Calculated properties

We ran r2SCAN+rVV10 on Pt5Au4 (No. 139) and found that its E_f is 0.05 eV per atom.
We ran r2SCAN on the Mn2Al13 (012) surface (No. 2) and found that its vacuum work function is 4.24 eV.
When Zn2WO4 (C2/c) is calculated with r2SCAN+U (on a learned potential's structures, which DFT didn't relax again where its forces were small, with any size correction from that potential's own relaxations), the migration barrier Em for 3D O diffusion by the vacancy mechanism is 1.34 eV.
We ran r2SCAN on GaTaF6 (No. 225) and found that its magnetic moment is 0.00 μ_B/atom.
When Ba2Mg2(PO4)2(SeO3) (No. 14) is calculated with r2SCAN+U, at the ground state's structure, the predicted Ce³⁺ 5d level position below the host CBM is 0.93 eV.
When α-PbO2 (Pbcn) is calculated with r2SCAN, the crystal density is 9.66 g cm⁻³, the decomposition energy ΔEd (compound minus competing phases) is -44 meV/atom and the crystal binding energy relative to isolated atoms is 3.80 eV per atom. In experiments on PbO2 (Pbcn), the density is 9.8 g/cm³ (α, columbite, X-ray density). In experiments on PbO2 (P42/mnm), the cohesive energy is 970.7 kJ/mol (298.15 K, atomisation enthalpy at 298 K).
When the Ca2MgAsN (11-2) surface (No. 11) is calculated with r2SCAN, the surface energy is 0.74 J m⁻².
We ran HSE06 on AlGeSe3 (R-3) and found that its computed VBM–CBM gap is 2.13 eV.